Task: estimate the DFT-HSE06 result for ilmenite iron titanium trioxide (R$\bar{3}$).
Answer: magnetic moment 0.80 μB/atom

Task: estimate the B3LYP result for gamma-Ni$_{31}$Si$_{12}$.
Answer: magnetic moment 0.00 μB/atom

Q: What does r2SCANh give for uranium trisilicide (Pm$\bar{3}$m) (remark: in its own antiferromagnetic order)?
A: The magnetic moment is 0.00 μB/atom.

Task: estimate the rev-vdW-DF2 result for ScOs2 (P63/mmc).
Answer: magnetic moment 0.00 μB/atom